DFT results

SG4 gives monoclinic ordered HfZr0.5Ti0.5N in P2/m (2/2 superlattice) (remark: doubtful: it includes the strain energy of another functional's geometry) a formation energy of -1.30 eV per atom.

HSE06 gives tetragonal Al2PtNiZr8 in P422 a theoretical band gap of 0.00 eV.

AM05 gives tetragonal ordered FeCo2Al0.5Ga0.5 in P4/mmm (1/1 superlattice) a density of states within about 0.4 eV of the Fermi level of 0.489 states/eV per atom, a spin polarisation near the Fermi level of -10.15 % and a largest spin moment on one atom of 2.778 μB.

rev-vdW-DF2 predicts that orthorhombic NiFeMn2 in Cmmm (remark: doubtful) has a density of states within about 0.4 eV of the Fermi level of 1.388 states/eV per atom, a spin polarisation near the Fermi level of 21.25 % and a largest spin moment on one atom of 1.088 μB.